Calculated properties

Calculations on gaseous LaCp2H⁻ (doublet, anion of: bis(cyclopentadienyl)hydridolanthanum) with ωB97X-D3(BJ) yield a minimum center–ligand bond length r(La–C) of 2.788 Å, a maximum centre-to-ligand La–C distance of 2.842 Å, a distance from central La to ligand H of 2.210 Å, an angle between the La–Cp centroid vectors of 126 degrees and a Cnt–La–H angle (Cnt = cyclopentadienyl centroid) of 103 degrees.